{"formula": "clean cobalt (0001) surface", "case": "ordered monolayer of the alkyne C20H38 (R-C≡CH → RCC* + ½ H2, R = octadecyl), molecular coverage 4.76 nm⁻², 1 per periodic cell", "xc": "BEEF-vdW on rev-vdW-DF2 geometries", "remark": "this kind of calculation missed its lab check; such changes were mostly too negative", "change in work function on coating [eV]": -1.16}
{"formula": "pristine TiN(100)", "case": "ordered monolayer of the phosphonic acid C7H9O3P (R-PO(OH)2 → RPO3H* + ½ H2, R = benzyl), molecular coverage 4.48 nm⁻², 2 per periodic cell", "xc": "BEEF-vdW on rev-vdW-DF2 geometries", "remark": "this kind of calculation missed its lab check; such changes were mostly too negative", "change in work function on coating [eV]": 0.71}